Calculated properties

| crystal | space group | system | theory | remark | result | expt. |
|---|---|---|---|---|---|---|
| BN | P6̄m2 | two-dimensional (2D) nanosheet, 1 layer thick | DFT-LDA | - | valence band maximum below the vacuum level 6.18 eV | - |
| BaSr₂Ti₃O₉ | P3m1 | - | rigid-ion Morse (force field) | doubtful | bulk elastic modulus 166 GPa | - |
| sphalerite-type CdSe | - | Mn replacing Cd (Mn_Cd), 25% Mn-doped | GGA-PBE | - | total spin moment per cell 5 Bohr magnetons; maximum local spin moment 4.159 Bohr magnetons | - |
| Nb | Im-3m | (110) surface, 9.4 Å film | GGA-PBEsol | doubtful: it includes the strain energy of another functional's geometry | surface energy per unit area 2.27 J m-2 | Nb (Im-3m): mean surface energy 2.1 J/m² (high temperature, near melting point) |
| NbW3Te6S2 | - | sheet | r²SCAN+rVV10 | doubtful: it includes the strain energy of another functional's geometry | alloy formation energy referenced to the corresponding W₂Te₃S and Nb₂Te₃S sheets 17.24 meV per atom | - |
| LiCd | - | (111)-oriented slab, t ≈ 8 Å, outermost Cd atoms replaced with In | GGA-PBEsol | - | average nearest-neighbor distance 2.833 angstrom; thickness between the outermost atoms 6.712 angstrom; nearest-neighbor distance between a substituted site and the rest of the film 2.856 angstrom | - |
| (112̄0)-oriented Ga₂AlPAs₂ surface | P3m1 | 7.9 Å thick layer | PBE+D3(BJ) | - | EA 4.12 eV | - |
| ordered In₀.₅Ga₀.₅Se | P6̄m2 | Sn replacing Ga (Sn_Ga), 1-in-8 replacement | vdW-DF2 | - | theoretical highest occupied to lowest unoccupied eigenvalue gap 0.000 eV | - |